(101) surface of α-cristobalite SiO₂ with a single-silanol density of 4.9 nm⁻², adsorbed product of the step O-WF5* + H2O → O-WF4(OH)* + HF (earlier: WF6 binds at O-H and loses F as HF), adsorbate coverage of 0.61 per nm²; r2SCAN on r2SCAN+rVV10 geometries (remark: the product may have lower forms); vacuum-level shift upon adsorption (vs. the adsorbate-free surface): 0.39 eV
hydroxylated alpha-phase Al₂O₃ (0001) with 15.3 × 10¹⁴ bridging OH groups per cm², adsorbed product of the step O-H* + SiHCl3 → O-SiHCl2* + HCl, adsorbate coverage of 0.73 per nm²; r2SCAN on r2SCAN+rVV10 geometries (remark: the product may have lower forms); vacuum-level shift upon adsorption (vs. the adsorbate-free surface): 0.77 eV
clean m-HfO₂(001), intact adsorbed aniline, adsorbate coverage of 0.95 per nm²; r2SCAN on r2SCAN+rVV10 geometries (remark: the surface is metastable, as it has a lower form); vacuum-level shift upon adsorption (vs. the adsorbate-free surface): -0.80 eV